{"formula": "Ru at the coincidence boundary between Ir (111) and TiN (001)", "case": "most favorable segregation site, 1 solute per 1.02 nm², supercell with 16:11 surface cells, rotation angle 4.3°, in-plane strains in TiN of 3.6% and 0.3%", "xc": "r2SCAN", "remark": "an idealized interface, with no sites tried inside the TiN", "shortest Ru-Ir distance from the solute [Å]": 2.65, "Bader charge of the Ru solute [e]": 0.39, "Voronoi volume of the Ru solute [Å³]": 13.9}